DFT results

Cs₃HgAsS (space group P6₃mc, no. 186) was studied in r²SCAN+rVV10, where its volume equals 49.4 Å³/atom.
AcNi₂ (space group P6/mmm, no. 191) was studied in DFT (r2SCAN), where its volume equals 20.6 Å³/atom.
Within DFT (r2SCAN), Zn₂Ga (space group P-6m2, no. 187) is found to have a volume of 15.5 Å³/atom.
Within r²SCAN+D4, HfSbI (space group Pmmn, no. 59) is found to have a volume of 32.8 Å³/atom.